[r2SCAN+rVV10] cubic perovskite CsCaI3: ρ_calc = 4.03 g cm⁻³, ΔE vs. competing phases = 31 meV/atom, cohesive energy Ec = 3.30 eV atom⁻¹ [experiment: CsCaI3 (Pnma): density = 4.1 g/cm³ (single crystal)]